Simulation summary

Compound  System  Functional  Remark  net QTAIM charge on the adsorbate [e]  Adsorbate-induced work function change [eV]  Highest harmonic vibrational frequency of the adsorbate [cm-1]
COOH adsorbed on the Ir(111) surface precovered with 7.8 × 10^14 Cl atoms/cm²  simulation cell of 1.03 nm² in the surface plane  rev-vdW-DF2  the layer rearranges into a higher form than its reference, and a lower one may exist; the search may have missed a lower arrangement of the layer  -0.20  0.04  2883